Relaxed structures from a DFT study of the reaction O-H* + O-Al(OMe)2* → (O)2Al(OMe)* + MeOH (later ligand exchange; following O-H* + Al(OMe)3 → O-Al(OMe)2* + MeOH; the grafted Al is bonded to one O and two OH of the surface) on hydroxylated α-Al2O3(0001), with 15.3 bridging OH per nm²

They can include metastable forms, forms that only their symmetry keeps from distorting, and reference structures, such as a clean host or a free molecule. Many lattices were held, and may come from another functional. Learned potentials proposed many of the starting structures, and made any amorphous part.

A slab (50 Al, 1 C, 22 H and 85 O atoms), relaxed in r2SCAN+rVV10 with the first 35 atoms held:
158
Lattice="12.5758 0 0 -6.2879 10.891 0 0 0 22.5" pbc="T T F"
Al 0.001 0 6
Al 8.085 1.556 6
Al 3.594 3.112 6
Al -0.897 4.668 6
Al 7.187 6.224 6
Al 2.696 7.78 6
Al -1.796 9.335 6
O 11.002 0.59 6.137
O 1.299 1.069 6.137
O 3.871 1.453 6.137
O 6.511 2.146 6.137
O 9.383 2.625 6.137
O -0.621 3.009 6.137
O 2.019 3.702 6.137
O 4.892 4.181 6.137
O 7.464 4.565 6.137
O -2.472 5.258 6.137
O 0.401 5.737 6.137
O 2.972 6.121 6.137
O 5.612 6.814 6.137
O -4.091 7.293 6.137
O -1.519 7.677 6.137
O 1.121 8.369 6.137
O 3.994 8.848 6.137
O 6.565 9.233 6.137
O -3.37 9.925 6.137
O -0.498 10.404 6.137
O 2.074 10.788 6.137
Al 5.39 1.038 7.002
Al 0.899 2.594 7.002
Al 8.984 4.149 7.002
Al 4.492 5.705 7.002
Al 0.001 7.261 7.002
Al -4.49 8.817 7.002
Al 3.594 10.373 7.002
Al 2.694 0.519 7.279
Al 10.782 2.074 7.28
Al 6.288 3.63 7.275
Al 1.798 5.188 7.28
Al -2.692 6.743 7.279
Al 5.388 8.301 7.28
Al 0.899 9.853 7.278
O 4.275 0.066 8.279
O 6.787 0.558 8.273
O 9.6 0.934 8.276
O -0.214 1.622 8.281
O 2.297 2.113 8.276
O 5.107 2.488 8.278
O 7.868 3.181 8.284
O 10.381 3.672 8.279
O 0.618 4.043 8.277
O 3.381 4.731 8.276
O 5.891 5.227 8.275
O 8.698 5.598 8.28
O -1.114 6.289 8.28
O 1.397 6.784 8.273
O 4.21 7.155 8.279
O 6.968 7.847 8.28
O -3.095 8.338 8.275
O -0.284 8.711 8.274
O 2.48 9.404 8.276
O 4.991 9.896 8.276
O -4.776 10.267 8.281
Al 8.089 1.549 9.144
Al 7.183 6.227 9.135
Al -1.794 9.329 9.148
Al 12.574 -0.001 9.16
Al 3.592 3.108 9.153
Al -0.89 4.667 9.153
Al 2.692 7.782 9.157
Al 5.38 1.03 9.6
Al 0.898 2.592 9.611
Al 8.989 4.151 9.604
Al 4.479 5.715 9.599
Al 0.007 7.259 9.61
Al -4.5 8.829 9.61
Al 3.594 10.372 9.611
O 6.7 2.023 10.447
O 2.955 6.343 10.439
O 8.314 7.189 10.449
O 8.362 0.129 10.459
O 11.186 0.481 10.467
O 1.113 0.963 10.469
O 3.872 1.683 10.462
O 9.193 2.525 10.467
O -0.622 3.233 10.461
O 2.211 3.589 10.461
O 4.719 4.084 10.456
O 7.459 4.796 10.475
O -2.287 5.146 10.467
O 0.216 5.626 10.464
O 5.801 6.691 10.478
O -1.515 7.902 10.458
O 1.307 8.263 10.458
O 3.803 8.746 10.456
O 6.557 9.453 10.469
O -3.184 9.814 10.465
O -0.684 10.299 10.46
Al 6.292 3.599 11.308
Al 2.698 0.522 11.389
Al 10.786 2.074 11.388
Al 1.815 5.185 11.402
Al -2.673 6.742 11.379
Al 5.36 8.294 11.43
Al 0.904 9.852 11.379
Al 12.553 0.009 11.734
Al 8.066 1.581 11.716
Al 3.558 3.151 11.734
Al -0.91 4.687 11.722
Al 7.21 6.288 11.68
Al 2.699 7.807 11.732
Al -1.818 9.357 11.714
O 5.135 2.709 12.536
O 6.932 0.463 12.607
H 4.845 0.581 12.628
O 9.597 1.121 12.571
O -0.425 1.54 12.627
O 2.456 1.997 12.613
H 0.331 2.154 12.644
O 7.641 3.14 12.597
O -2.045 3.561 12.602
H 8.419 3.729 12.61
O 0.627 4.209 12.562
O 3.201 4.679 12.593
O 8.7 5.767 12.569
O -1.317 6.212 12.62
O 1.529 6.685 12.578
H -0.56 6.827 12.628
O 4.214 7.347 12.582
O 6.779 7.769 12.614
O -2.935 8.216 12.602
O -0.278 8.891 12.565
O 2.262 9.335 12.613
O 5.116 9.786 12.593
O -4.761 10.432 12.566
O -2.213 10.878 12.622
O 6.041 5.178 12.684
H 7.508 8.413 12.654
H 3.033 9.929 12.65
Al 4.374 5.768 13.252
H 7.34 0.158 13.424
H -1.663 3.281 13.439
H 6.538 4.764 13.405
H -2.528 7.937 13.427
H 9.779 1.352 13.482
H 2.835 1.716 13.45
H 5.374 2.752 13.461
H 0.847 4.386 13.477
H 8.855 6.078 13.462
H 1.723 6.513 13.503
H -0.118 9.161 13.47
H 5.342 9.444 13.461
H -4.604 10.67 13.48
O 4.452 5.64 14.968
H 4.69 7.602 15.629
C 5.038 6.577 15.831
H 6.137 6.587 15.752
H 4.785 6.337 16.872

A slab (50 Al, 1 C, 22 H and 85 O atoms), relaxed in r2SCAN+rVV10 with the first 35 atoms held:
158
Lattice="12.5758 0 0 -6.2879 10.891 0 0 0 22.5" pbc="T T F"
Al 0.001 0 6
Al 8.085 1.556 6
Al 3.594 3.112 6
Al -0.897 4.668 6
Al 7.187 6.224 6
Al 2.696 7.78 6
Al -1.796 9.335 6
O 11.002 0.59 6.137
O 1.299 1.069 6.137
O 3.871 1.453 6.137
O 6.511 2.146 6.137
O 9.383 2.625 6.137
O -0.621 3.009 6.137
O 2.019 3.702 6.137
O 4.892 4.181 6.137
O 7.464 4.565 6.137
O -2.472 5.258 6.137
O 0.401 5.737 6.137
O 2.972 6.121 6.137
O 5.612 6.814 6.137
O -4.091 7.293 6.137
O -1.519 7.677 6.137
O 1.121 8.369 6.137
O 3.994 8.848 6.137
O 6.565 9.233 6.137
O -3.37 9.925 6.137
O -0.498 10.404 6.137
O 2.074 10.788 6.137
Al 5.39 1.038 7.002
Al 0.899 2.594 7.002
Al 8.984 4.149 7.002
Al 4.492 5.705 7.002
Al 0.001 7.261 7.002
Al -4.49 8.817 7.002
Al 3.594 10.373 7.002
Al 2.694 0.519 7.28
Al 10.782 2.074 7.28
Al 6.288 3.63 7.275
Al 1.797 5.188 7.28
Al -2.692 6.744 7.279
Al 5.388 8.301 7.28
Al 0.899 9.853 7.278
O 4.275 0.067 8.28
O 6.787 0.559 8.273
O 9.6 0.934 8.276
O -0.215 1.622 8.281
O 2.297 2.113 8.277
O 5.107 2.489 8.279
O 7.868 3.181 8.284
O 10.381 3.672 8.278
O 0.618 4.042 8.277
O 3.381 4.731 8.278
O 5.891 5.227 8.275
O 8.698 5.598 8.279
O -1.115 6.289 8.279
O 1.396 6.784 8.273
O 4.21 7.155 8.279
O 6.968 7.847 8.28
O -3.095 8.339 8.275
O -0.284 8.712 8.274
O 2.48 9.404 8.277
O 4.991 9.896 8.277
O -4.776 10.267 8.281
Al 8.089 1.549 9.145
Al 7.184 6.226 9.133
Al -1.795 9.33 9.148
Al 3.592 3.108 9.154
Al -0.89 4.667 9.152
Al 2.691 7.782 9.157
Al 6.286 10.89 9.161
Al 5.38 1.031 9.601
Al 0.897 2.592 9.611
Al 8.989 4.15 9.604
Al 4.479 5.716 9.599
Al 0.007 7.261 9.609
Al -4.5 8.829 9.61
Al 3.594 10.371 9.611
O 6.699 2.024 10.45
O 2.954 6.343 10.44
O 8.315 7.189 10.446
O 8.361 0.128 10.459
O 11.186 0.48 10.467
O 1.112 0.964 10.469
O 3.873 1.686 10.464
O 9.194 2.524 10.466
O -0.623 3.233 10.46
O 2.21 3.59 10.462
O 4.719 4.086 10.46
O 7.459 4.796 10.473
O -2.288 5.146 10.466
O 0.214 5.626 10.462
O 5.8 6.691 10.479
O -1.515 7.903 10.458
O 1.307 8.264 10.457
O 3.804 8.744 10.459
O 6.556 9.453 10.469
O -3.184 9.815 10.465
O -0.684 10.3 10.46
Al 6.294 3.599 11.315
Al 2.698 0.524 11.389
Al 10.785 2.073 11.387
Al 1.811 5.185 11.399
Al -2.672 6.743 11.381
Al 5.36 8.291 11.433
Al 0.905 9.852 11.378
Al 12.551 0.007 11.735
Al 8.067 1.58 11.717
Al 3.557 3.155 11.735
Al -0.913 4.686 11.72
Al 7.215 6.29 11.676
Al 2.699 7.805 11.733
Al -1.818 9.359 11.714
O 5.131 2.713 12.545
O 6.933 0.461 12.606
H 4.844 0.586 12.63
O 9.599 1.119 12.569
O -0.426 1.539 12.627
O 2.456 1.999 12.615
H 0.33 2.153 12.645
O 7.644 3.136 12.597
O -2.047 3.56 12.601
H 8.42 3.727 12.611
O 0.624 4.209 12.56
O 3.194 4.688 12.592
O 8.703 5.77 12.568
O -1.315 6.212 12.619
O 1.518 6.688 12.572
H -0.558 6.826 12.623
O 4.21 7.339 12.59
O 6.78 7.769 12.608
O -2.934 8.218 12.602
O -0.278 8.893 12.565
O 2.261 9.332 12.614
O 5.116 9.783 12.594
O -4.761 10.434 12.565
O -2.214 10.881 12.623
O 6.055 5.176 12.68
H 7.507 8.415 12.651
H 3.033 9.926 12.652
Al 4.4 5.755 13.243
H 7.339 0.16 13.425
H 2.845 1.706 13.444
H -1.669 3.282 13.439
H 6.544 4.791 13.425
H -2.53 7.938 13.428
H 9.783 1.344 13.481
H 5.354 2.809 13.471
H 0.836 4.393 13.476
H 8.846 6.078 13.465
H 1.695 6.521 13.5
H -0.119 9.168 13.469
H 5.342 9.44 13.463
H -4.604 10.665 13.481
O 4.627 5.516 14.939
H 2.719 4.99 15.597
C 3.617 5.557 15.904
H 3.302 6.589 16.126
H 3.97 5.114 16.844
